Calculated properties

Crystal; Space group; System; Theory; CQ(³⁵Cl) [MHz]; net spin within the atom's Voronoi cell [electrons]
monoclinic zirconia; No. 14; Cl-N pair (Cl_O–N_O), charge +3, spin 1/2, on the O site with 3 Zr at a mean 2.09 Å and the O site with 3 Zr at a mean 2.09 Å, about C1 symmetry, nucleus: Cl with 4 Zr at 2.45 to 2.97 Å and 3 O at 2.62 to 2.80 Å, part of the defect, 2.99 Å from the atom with the most spin; DD-PBE0 on HSE06 geometries; 14.6; 0.006